DFT results

tetragonal actinium oxyiodide (P4/nmm, #129); r2SCAN+rVV10; occupation n_5p per I atom: 5.2; occupied I 5p band centre relative to the VBM: -1.17 eV
C14H11Cl2N (P21); r2SCAN+rVV10; occupation n_2p per C atom: 2.8; occupied C 2p band centre relative to the VBM: -5.02 eV; occupation n_1s per H atom: 0.7; occupied H 1s band centre relative to the VBM: -5.77 eV; occupation n_2p per N atom: 3.5; occupied N 2p band centre relative to the VBM: -3.47 eV
Sr8AuP5 (I-4); r2SCAN+rVV10 shifted to the HSE06 gap; calculated absorption threshold measured from the band-gap energy: 0.15 eV; photon energy at which the direct absorption coefficient reaches 10 μm⁻¹: 1.79 eV; direct absorption coefficient at 589 nm: 14 per μm; theoretical maximum power conversion efficiency of a 0.5 μm thick solar cell from direct absorption: 24.9 %
monoclinic Ti₈Mo₂Os (C2/m, #12); DFT (r2SCAN); average net Bader charge per Ti atom: 0.82 e; average net Bader charge per Mo atom: -1.70 e; average net Bader charge per Os atom: -3.19 e
rhombohedral CaAu₂Zn₂Ga₂ (R3̄m, #166); DFT (r2SCAN); 450 nm reflectance: 54 %; 550 nm reflectance: 57 %; 633 nm reflectance: 64 %; 650 nm reflectance: 66 %
Au7Ga5 (P-1); DFT (r2SCAN); (ρλ)_max (worst transport axis): 17.0 ×10⁻¹⁶ Ω m²
rhombohedral CuCmO₂ (R3̄m, #166); DFT (r2SCAN); in-plane (ab) hole effective mass: 6.8 mₑ; mh* (∥ c): 2.1 mₑ
CsK(SH)2 (Pm); r2SCAN+rVV10; convex hull distance ΔE_hull: 46 meV/atom; cohesive energy of the solid: 2.99 eV atom⁻¹; mass density: 2.47 g/cc
tetragonal Ti₄VGa₅ (P4/mmm, #123); DFT (r2SCAN); maximum local spin magnetic moment μ_spin within a sphere: 1.62 μ_B
tetragonal Ti₂TaAg (P4/mmm, #123); DFT (r2SCAN); E_f: 0.03 eV atom⁻¹
cubic La₂Mn₂O₇ (Fd3̄m, #227); r2SCAN+U; dE_g/dP: 29.1 meV/GPa; calculated band gap volume deformation potential: -5.15 eV; calculated logarithmic volume derivative of the minimum direct bandgap: -5.71 eV; logarithmic volume derivative of the magnetic moment: 0.90; bulk modulus B: 177 GPa
tetragonal CaPdGa₃ (I4mm, #107); DFT (r2SCAN); Ca 3d PDOS at EF (states/eV/Ca atom): 0.32; Pd 4d PDOS at EF (states/eV/Pd atom): 0.21; Ga 4s PDOS at EF (states/eV/Ga atom): 0.058; Ga 4p PDOS at EF (states/eV/Ga atom): 0.35